First-principles data

Calculations on cubic GaMn [P2_13] with GGA-PBE yield an electronic DOS in a window of about ±0.2 eV centered on the Fermi energy of 0.922 states/eV per atom, a spin polarization around the Fermi energy of -22.68 % and a highest spin magnetic moment among all atomic sites of 2.349 Bohr magnetons.

With r2SCAN+rVV10, we obtain for rhombohedral AgSbTe2 [R-3m] an electronic DOS in a window of about ±0.2 eV centered on the Fermi energy of 0.198 states/eV per atom.

With GGA-PBEsol, we obtain for monoclinic ZnCdMg4O6 [P2/m] (4 GPa) a volume of 9.8 Å³/atom.

Calculations on cubic Ta4GeC3 [P-43m] with r2SCAN+rVV10 yield a Hill-averaged Poisson ratio of 0.441.